Computed values

* interstitial H near the interface in model 2 of a-SiO₂ on a-InGaZnO₄, 0.9 Å into the amorphous SiO2 from interface 2, bonded to 1 O at charge +1, bonded to 1 Zn at charge -1: HSE06 (remark: one site in one model; shallow levels aren't counted; its depth differs with its charge) equilibrium charge state over the entire bandgap of amorphous InGaZnO₄ 1 e